Computed values

formula, space group, system, method, remark, result
Ir₃Co intermetallic, "R3̄m, rhombohedral", "(112̄0) slab, 4.0 Å thick layer", PBEsol, -, electronic density of states near the Fermi level (within about 0.2 eV) 1.399 states/eV per atom; spin polarization ratio near the Fermi energy 7.46 %; maximum local spin moment 1.782 μB
CoNi₃Cu₂ intermetallic, "P4mm, tetragonal", -, r2SCAN+rVV10, -, electronic density of states near the Fermi level (within about 0.2 eV) 0.940 states/eV per atom; spin polarization ratio near the Fermi energy -70.32 %; maximum local spin moment 1.983 μB
Y2PtIn, -, "(110) film, about 10 Å thick (on the ordered crystal's own axes), with Cd for the outermost In", PBEsol, -, electronic density of states near the Fermi level (within about 0.2 eV) 0.785 states/eV per atom
Zr₂Ta₃Ir intermetallic, "P6₃/mmc, hexagonal", "(101̄0) slab, 14.3 Å thick layer", r2SCAN+SOC, -, electronic density of states near the Fermi level (within about 0.2 eV) 0.951 states/eV per atom
FeCo3Ni2, P3m1, -, HSE06, -, electronic density of states near the Fermi level (within about 0.2 eV) 0.367 states/eV per atom; spin polarization ratio near the Fermi energy -47.40 %; maximum local spin moment 3.095 μB
ScAuAg intermetallic, -, "(110)-oriented slab, roughly 7 Å in thickness, outermost Ag sites occupied by Cd", optB88-vdW, -, electronic density of states near the Fermi level (within about 0.2 eV) 0.581 states/eV per atom
La₃Pt₂Cu₄ intermetallic, "C2/m, monoclinic", "(001) slab, 8.0 Å thick layer", r²SCAN, -, electronic density of states near the Fermi level (within about 0.2 eV) 0.647 states/eV per atom
SrMgAu2Ga2, P-3m1, "(10-10) surface, 15.4 Å film", PBEsol, -, electronic density of states near the Fermi level (within about 0.2 eV) 0.467 states/eV per atom
magnesium hafnium carbide MgHf₂C, "R3̄m, rhombohedral", "(112̄0) slab, 8.1 Å thick layer", TM, -, electronic density of states near the Fermi level (within about 0.2 eV) 0.797 states/eV per atom
TiRuRhZn intermetallic, "F4̄3m, cubic", "(110) slab, 4.3 Å thick layer", PBEsol, -, electronic density of states near the Fermi level (within about 0.2 eV) 0.992 states/eV per atom
Zr6GaBi2, P-62m, "(10-10) surface, 6.6 Å film", HSE06, -, electronic density of states near the Fermi level (within about 0.2 eV) 0.729 states/eV per atom
MgTiZn₂ intermetallic, "Fm3̄m, cubic", "(110) slab, 8.9 Å thick layer", HSE06, doubtful, electronic density of states near the Fermi level (within about 0.2 eV) 0.415 states/eV per atom
MgLaRu intermetallic, "P6̄2m, hexagonal", -, MGGAC, -, electronic density of states near the Fermi level (within about 0.2 eV) 0.647 states/eV per atom
Li2CdSb, Fm-3m, "(110) surface, 7.1 Å film", PBEsol, -, electronic density of states near the Fermi level (within about 0.2 eV) 0.318 states/eV per atom
yttrium rhodium germanide YRhGe, "Pnma, orthorhombic", "(110) slab, 9.1 Å thick layer", HISS, "doubtful: the cells may differ in a second way, such as a distortion that only some of them made, so their differences needn't come from the stated change", electronic density of states near the Fermi level (within about 0.2 eV) 0.430 states/eV per atom
titanium palladium nickel germanide TiPd₄Ni₃Ge₄, "P4̄2m, tetragonal", "(001) slab, 19.2 Å thick layer", r²SCAN, -, electronic density of states near the Fermi level (within about 0.2 eV) 0.638 states/eV per atom; spin polarization ratio near the Fermi energy -3.11 %; maximum local spin moment 0.525 μB
Ti₃TaSn₂ intermetallic, "P3̄m1, trigonal", "(101̄0) slab, 8.1 Å thick layer", r2SCAN+SOC, -, electronic density of states near the Fermi level (within about 0.2 eV) 1.058 states/eV per atom
Ca₆ZnAl intermetallic, "I4/mmm, tetragonal", "(100) slab, 5.3 Å thick layer", HSEsol, doubtful, electronic density of states near the Fermi level (within about 0.2 eV) 0.699 states/eV per atom
Ti₂TaSn intermetallic, "P4/mmm, tetragonal", "(110) slab, 7.2 Å thick layer", mBEEF, -, electronic density of states near the Fermi level (within about 0.2 eV) 0.978 states/eV per atom
Pd₂Ni₃GeSi₃(010) surface, "Amm2, orthorhombic", 21.5 Å thick layer, HSEsol, -, electronic density of states near the Fermi level (within about 0.2 eV) 0.311 states/eV per atom
palladium antimonide Pd₃Sb₂, "Ibam, orthorhombic", "(010) slab, 10.9 Å thick layer", LDA, -, electronic density of states near the Fermi level (within about 0.2 eV) 0.489 states/eV per atom
La3RhSe2, I4/mmm, -, r²SCAN, -, electronic density of states near the Fermi level (within about 0.2 eV) 0.712 states/eV per atom
Ag3CuAl3, I4mm, "(110) surface, 8.4 Å film", vdW-DF-cx, -, electronic density of states near the Fermi level (within about 0.2 eV) 0.309 states/eV per atom
Cu₂BSe₃(100) surface, "Cmc2₁, orthorhombic", 16.4 Å thick layer, r²SCAN, -, electronic density of states near the Fermi level (within about 0.2 eV) 0.620 states/eV per atom
barium rhodium palladium antimonide BaRhPdSb₂, "P4/nmm, tetragonal", -, HSE06, -, electronic density of states near the Fermi level (within about 0.2 eV) 0.407 states/eV per atom
Fe7Si, I4/mmm, "(100) surface, 9.8 Å film", HISS, "doubtful: the cells may be in different spin or electronic states, so their differences needn't come from the stated change", electronic density of states near the Fermi level (within about 0.2 eV) 0.215 states/eV per atom; spin polarization ratio near the Fermi energy 2.18 %; maximum local spin moment 3.190 μB
TaNb₂Mo₃ intermetallic, "Cmmm, orthorhombic", "(010) slab, 9.2 Å thick layer", HISS+SOC, -, electronic density of states near the Fermi level (within about 0.2 eV) 0.538 states/eV per atom
AgCuTeO(100) surface, "P4/nmm, tetragonal", 7.5 Å thick layer, r²SCAN, doubtful, electronic density of states near the Fermi level (within about 0.2 eV) 0.525 states/eV per atom
HfTi4MoN6, C2/m, "(100) surface, 13.6 Å film", r2SCAN+D3(BJ)-ATM, -, electronic density of states near the Fermi level (within about 0.2 eV) 0.354 states/eV per atom
W4Mn, I4/m, "(100) surface, 6.9 Å film", r2SCAN+rVV10, -, electronic density of states near the Fermi level (within about 0.2 eV) 0.722 states/eV per atom; spin polarization ratio near the Fermi energy -8.01 %; maximum local spin moment 3.664 μB
CaY₂Au₃ intermetallic, "P4/mmm, tetragonal", "(110) slab, 10.1 Å thick layer", PBEsol, -, electronic density of states near the Fermi level (within about 0.2 eV) 0.683 states/eV per atom
Nb₄Mo₃Cr intermetallic, "P4/mmm, tetragonal", "(110) slab, 11.2 Å thick layer", HSE06, -, electronic density of states near the Fermi level (within about 0.2 eV) 0.674 states/eV per atom